Simulation summary

compound & case & functional & remark & result \\
\hline
bare rutile TiO2(110) & ordered monolayer of the alcohol C8H18O (R-OH → RO* + H*, R = octyl, H* on a surface anion), 3.49 molecules per nm², 2 per cell & rev-vdW-DF2 & not checked against measurements; sensitive to the slab's thickness; protons moved, so the layer isn't quite the equation's product & ΔE_rxn per molecule (vs uncoated surface + gas, negative if favourable) -1.79 eV; areal reaction energy ΔE/A (uncoated surface and gas as reference, ΔE < 0 favorable) -6.2 eV/nm² \\
bare AlN(10-10) surface & ordered monolayer of the thiol C7H8S (R-SH → RS* + H*, R = benzyl, H* on a surface anion), 3.24 molecules/nm², 1 per cell & r2SCAN+rVV10 on rev-vdW-DF2 geometries & not checked against measurements & ΔE_rxn per molecule (vs uncoated surface + gas, negative if favourable) -3.58 eV \\
bare GaN(10-10) surface & ordered monolayer of the carboxylic acid C7H6O2 (R-COOH → RCOO* + H*, R = phenyl, H* on a surface anion), 4.06 molecules/nm², 2 per cell & rev-vdW-DF2 & not checked against measurements & ΔE_rxn per molecule (vs uncoated surface + gas, negative if favourable) -3.41 eV; areal reaction energy ΔE/A (uncoated surface and gas as reference, ΔE < 0 favorable) -13.8 eV/nm² \\
bare Al(111) & ordered monolayer of the phosphonic acid C10H6F17O3P (R-PO(OH)2 → RPO3* + H2, R = 1H,1H,2H,2H-perfluorodecyl), 2.9 molecules per nm², 1 per cell & BEEF-vdW on rev-vdW-DF2 geometries & not checked against measurements; a thicker slab binds a little more weakly & ΔE_rxn per molecule (vs uncoated surface + gas, negative if favourable) -3.93 eV \\
bare Pt(111) substrate & ordered monolayer of the phosphonic acid C4H11O3P (R-PO(OH)2 → RPO3* + H2, R = butyl), 4.28 molecules/nm², 2 per cell & BEEF-vdW on rev-vdW-DF2 geometries & not checked against measurements & ΔE_rxn per molecule (vs uncoated surface + gas, negative if favourable) 0.47 eV; bare-substrate work function 5.92 eV \\
bare Ti(0001) substrate & ordered monolayer of the thiol C12H26S (R-SH → RS* + ½ H2, R = dodecyl), 4.49 molecules/nm², 1 per cell & rev-vdW-DF2 & not checked against measurements; r2SCAN+rVV10's magnetism here may be an artefact; without spin, though the layer may be magnetic & ΔE_rxn per molecule (vs uncoated surface + gas, negative if favourable) -3.67 eV; areal reaction energy ΔE/A (uncoated surface and gas as reference, ΔE < 0 favorable) -16.5 eV/nm² \\
bare TiC(100) & ordered monolayer of the carboxylic acid C5H10O2 (R-COOH → RCOO* + ½ H2, R = butyl), 4.29 molecules per nm², 2 per cell & rev-vdW-DF2 & not checked against measurements & ΔE_rxn per molecule (vs uncoated surface + gas, negative if favourable) -1.27 eV; areal reaction energy ΔE/A (uncoated surface and gas as reference, ΔE < 0 favorable) -5.4 eV/nm²; bare-substrate work function 4.69 eV \\
bare Co(0001) & ordered monolayer of the phosphonic acid C12H11O3P (R-PO(OH)2 → RPO3H* + ½ H2, R = biphenyl-4-yl), 4.76 molecules per nm², 2 per cell & r2SCAN+rVV10 on rev-vdW-DF2 geometries & not checked against measurements & ΔE_rxn per molecule (vs uncoated surface + gas, negative if favourable) -2.40 eV; bare-substrate work function 5.13 eV \\
clean rutile SnO2 (110) surface & ordered monolayer of the thiol C6HF5S (R-SH → RS* + H*, R = pentafluorophenyl, H* on a surface anion), 1.86 molecules/nm², 2 per cell & rev-vdW-DF2 & not checked against measurements; sensitive to the slab's thickness & ΔE_rxn per molecule (vs uncoated surface + gas, negative if favourable) -2.35 eV; areal reaction energy ΔE/A (uncoated surface and gas as reference, ΔE < 0 favorable) -4.4 eV/nm² \\
bare monoclinic HfO2(001) & ordered monolayer of the thiol C11H22S (R-SH → RS* + H*, R = undec-10-enyl, H* on a surface anion), 3.79 molecules per nm², 1 per cell & optB88-vdW on rev-vdW-DF2 geometries & not checked against measurements; the surface may rebuild to a lower form & ΔE_rxn per molecule (vs uncoated surface + gas, negative if favourable) -2.64 eV \\
bare Ta(110) substrate & ordered monolayer of the thiol C6HF5S (R-SH → RS* + ½ H2, R = pentafluorophenyl), 4.35 molecules/nm², 2 per cell & r2SCAN+rVV10 on rev-vdW-DF2 geometries & not checked against measurements & ΔE_rxn per molecule (vs uncoated surface + gas, negative if favourable) -3.35 eV; bare-substrate work function 5.00 eV \\
bare Au(111) substrate & ordered monolayer of the amine C4H11N (R-NH2 → RNH2*, R = butyl), 5.49 molecules/nm², 2 per cell & optB88-vdW on rev-vdW-DF2 geometries & not checked against measurements; without the herringbone reconstruction; not every molecule is bonded to the surface & ΔE_rxn per molecule (vs uncoated surface + gas, negative if favourable) -1.04 eV \\
bare Ir(111) substrate & ordered monolayer of the carboxylic acid C13H26O2 (R-COOH → RCOO* + ½ H2, R = dodecyl), 4.49 molecules/nm², 2 per cell & rev-vdW-DF2 & not checked against measurements; a thicker slab probably binds a little more strongly & ΔE_rxn per molecule (vs uncoated surface + gas, negative if favourable) -1.76 eV; areal reaction energy ΔE/A (uncoated surface and gas as reference, ΔE < 0 favorable) -7.9 eV/nm² \\
bare MgO(100) & ordered monolayer of C6H6O (R-OH → RO* + H*, R = phenyl, H* on a surface anion), 3.79 molecules per nm², 2 per cell & rev-vdW-DF2 & not checked against measurements; protons moved, so the layer isn't quite the equation's product & ΔE_rxn per molecule (vs uncoated surface + gas, negative if favourable) -1.13 eV; areal reaction energy ΔE/A (uncoated surface and gas as reference, ΔE < 0 favorable) -4.3 eV/nm² \\
bare Ag(111) substrate & ordered monolayer of the amine C18H39N (R-NH2 → RNH2*, R = octadecyl), 5.56 molecules/nm², 2 per cell & optB88-vdW on rev-vdW-DF2 geometries & not checked against measurements; not every molecule is bonded to the surface & ΔE_rxn per molecule (vs uncoated surface + gas, negative if favourable) -2.65 eV \\
bare Re(0001) substrate & ordered monolayer of the carboxylic acid C9H18O2 (R-COOH → RCOO* + ½ H2, R = octyl), 4.36 molecules/nm², 2 per cell & optB88-vdW on rev-vdW-DF2 geometries & not checked against measurements & ΔE_rxn per molecule (vs uncoated surface + gas, negative if favourable) -2.40 eV \\
bare RuAl(110) surface & ordered monolayer of the phosphonic acid C2H7O3P (R-PO(OH)2 → RPO3H* + ½ H2, R = ethyl), 3.99 molecules/nm², 1 per cell & BEEF-vdW on rev-vdW-DF2 geometries & not checked against measurements; r2SCAN+rVV10's magnetism here may be an artefact & ΔE_rxn per molecule (vs uncoated surface + gas, negative if favourable) -1.57 eV; bare-substrate work function 4.90 eV \\
bare Cu(111) substrate & ordered monolayer of the alcohol C10H5F17O (R-OH → RO* + ½ H2, R = 1H,1H,2H,2H-perfluorodecyl), 2.6 molecules/nm², 1 per cell & optB88-vdW on rev-vdW-DF2 geometries & not checked against measurements & ΔE_rxn per molecule (vs uncoated surface + gas, negative if favourable) -1.24 eV \\
clean rutile GeO2 (110) surface & ordered monolayer of the amine C8H19N (R-NH2 → RNH2*, R = octyl), 3.74 molecules/nm², 2 per cell & r2SCAN+rVV10 on rev-vdW-DF2 geometries & not checked against measurements; sensitive to the slab's thickness & ΔE_rxn per molecule (vs uncoated surface + gas, negative if favourable) -2.32 eV \\
bare Ni(111) & ordered monolayer of the amine C8H19N (R-NH2 → RNH2*, R = octyl), 4.81 molecules per nm², 1 per cell & BEEF-vdW on rev-vdW-DF2 geometries & not checked against measurements & ΔE_rxn per molecule (vs uncoated surface + gas, negative if favourable) -0.95 eV; bare-substrate work function 5.27 eV \\
bare monoclinic ZrO2(001) & ordered monolayer of the alcohol C4H10O (R-OH → RO* + H*, R = butyl, H* on a surface anion), 2.48 molecules per nm², 2 per cell & BEEF-vdW on rev-vdW-DF2 geometries & not checked against measurements; the surface may rebuild to a lower form & ΔE_rxn per molecule (vs uncoated surface + gas, negative if favourable) -1.70 eV \\
pristine (10-10) surface of wurtzite ZnO & ordered monolayer of the phosphonic acid C6H2F5O3P (R-PO(OH)2 → RPO3H* + H*, R = pentafluorophenyl, H* on a surface anion), 2.98 molecules/nm², 1 per cell & rev-vdW-DF2 & not checked against measurements & ΔE_rxn per molecule (vs uncoated surface + gas, negative if favourable) -3.56 eV; areal reaction energy ΔE/A (uncoated surface and gas as reference, ΔE < 0 favorable) -10.6 eV/nm² \\
bare W(110) substrate & ordered monolayer of the phosphonic acid C6H7O3P (R-PO(OH)2 → RPO3H* + ½ H2, R = phenyl), 4.04 molecules/nm², 2 per cell & rev-vdW-DF2 & not checked against measurements; a ring has leant over, and binds through its carbons; a proton has passed between the heads, so the equation gives their average form & ΔE_rxn per molecule (vs uncoated surface + gas, negative if favourable) -3.22 eV; areal reaction energy ΔE/A (uncoated surface and gas as reference, ΔE < 0 favorable) -13.0 eV/nm² \\
pristine α-Al2O3(1-102) & ordered monolayer of the carboxylic acid C13H26O2 (R-COOH → RCOO* + H*, R = dodecyl, H* on a surface anion), 2.74 molecules/nm², 2 per cell & optB88-vdW on rev-vdW-DF2 geometries & not checked against measurements & ΔE_rxn per molecule (vs uncoated surface + gas, negative if favourable) -4.31 eV \\